Task: estimate the r²SCAN+rVV10 result for 1,3-dimethylimidazol-2-ylidene adsorbed on amorphous HfO2 surface with an OH density of 6.7 nm⁻² (A = 1.19 nm² per cell) (remark: one patch of a glass that a learned potential made).
Answer: adsorption-induced dipole moment per cell, positive if its positive end points away from the surface 0.51 e Å, vibrational zero-point term in the adsorption energy 0.07 eV and ΔS_ads^harm at 250 °C, 1 bar -185 J/(mol K)

Task: estimate the r²SCAN+rVV10 result for PH3 adsorbed on amorphous Si3N4 film surface with NH2 and NH site densities of 4.3 and 4.3 nm⁻², respectively (A = 1.16 nm² per cell) (remark: one patch of a glass that a learned potential made; the slab has a lower form).
Answer: adsorption-induced dipole moment per cell, positive if its positive end points away from the surface -0.08 e Å, vibrational zero-point term in the adsorption energy 0.05 eV and ΔS_ads^harm at 250 °C, 1 bar -125 J/(mol K)

Q: What does r²SCAN+rVV10 give for tetrakis(ethylmethylamido)hafnium adsorbed on amorphous Al2O3 surface with an OH density of 7.2 nm⁻² (A = 2.22 nm² per cell) (remark: includes a surface proton's move; one patch of a glass that a learned potential made; the slab has a lower form)?
A: The adsorption-induced dipole moment per cell, positive if its positive end points away from the surface is 1.03 e Å, the vibrational zero-point term in the adsorption energy is 0.16 eV and the ΔS_ads^harm at 250 °C, 1 bar is -278 J/(mol K).

Task: estimate the r²SCAN+rVV10 result for bis(2,4-dimethylpentadienyl)ruthenium adsorbed on bare cubic TaN(100), distorted (A = 1.54 nm² per cell) (remark: includes a rearrangement of the surface; its electronic state is in doubt; the adsorbed molecule has a nearly broken bond; the ideal slab's distortion is peculiar to this cell).
Answer: adsorption-induced dipole moment per cell, positive if its positive end points away from the surface -0.04 e Å, work-function shift on adsorption -0.05 eV, vibrational zero-point term in the adsorption energy -0.13 eV and ΔS_ads^harm at 250 °C, 1 bar -234 J/(mol K)